DFT results

1. amorphous Ag13P9Te73Se5: r2SCAN+rVV10 (remark: a learned potential made the glass) constant-volume specific heat (harmonic approximation, 100 K) 0.179 kJ/(kg K), constant-volume specific heat (harmonic approximation, 150 K) 0.197 kJ/(kg K), constant-volume specific heat (harmonic approximation, 200 K) 0.206 kJ/(kg K), constant-volume specific heat (harmonic approximation, 250 K) 0.210 kJ/(kg K), constant-volume specific heat (harmonic approximation, 300 K) 0.213 kJ/(kg K), constant-volume specific heat (harmonic approximation, 400 K) 0.215 kJ/(kg K)
2. amorphous C61B19H12N8 (mass density 2.647 g cm⁻³): r2SCAN+rVV10 (remark: a learned potential made the glass; the glass is under strong stress) constant-volume specific heat (harmonic approximation, 100 K) 0.113 kJ/(kg K), constant-volume specific heat (harmonic approximation, 150 K) 0.264 kJ/(kg K), constant-volume specific heat (harmonic approximation, 200 K) 0.442 kJ/(kg K), constant-volume specific heat (harmonic approximation, 250 K) 0.627 kJ/(kg K), constant-volume specific heat (harmonic approximation, 300 K) 0.808 kJ/(kg K), constant-volume specific heat (harmonic approximation, 400 K) 1.13 kJ/(kg K)
3. amorphous In63Ga27Zn10 oxide: r2SCAN+rVV10 (remark: a learned potential made the glass) constant-volume specific heat (harmonic approximation, 100 K) 0.178 kJ/(kg K), constant-volume specific heat (harmonic approximation, 150 K) 0.258 kJ/(kg K), constant-volume specific heat (harmonic approximation, 200 K) 0.319 kJ/(kg K), constant-volume specific heat (harmonic approximation, 250 K) 0.363 kJ/(kg K), constant-volume specific heat (harmonic approximation, 300 K) 0.395 kJ/(kg K), constant-volume specific heat (harmonic approximation, 400 K) 0.436 kJ/(kg K)
4. amorphous 45Al2O3–21.7B2O3–33.3SiO2 (mol%): r2SCAN+rVV10 (remark: a learned potential made the glass) constant-volume specific heat (harmonic approximation, 500 K) 1.05 kJ/(kg K), constant-volume specific heat (harmonic approximation, 600 K) 1.12 kJ/(kg K)